one-shot HSE06 on r²SCAN+rVV10 orbitals and geometries run on a free-standing (001) film of 6 cation layers cut from antipolar orthorhombic (Pbca) HfO2, indexed on a 10.0 × 5.2 × 5.0 Å cell, bare, doped with 2 N for O and 1 O vacancy per 52 Å² cell, dopants in the outermost cation layer (remark: the same calculation in r2SCAN+rVV10 missed its lab check; includes a rearrangement of a face with the dopants in the middle) finished: dopant segregation energy ΔE_seg from the middle of the film (negative when favoured) = -1.085 eV per N